amorphous InGaZnO4 of low density (5.24 g/cm³), O atom (bonded to 1 In and 3 Zn at 1.92 to 2.38 Å), defect-free, quenched sample 3; r²SCAN with semicore states (remark: such values missed their lab check; a learned potential made the glass; the sign means little, as η is near 1); electric quadrupole coupling constant C_Q of the O-17 nucleus 4.00 MHz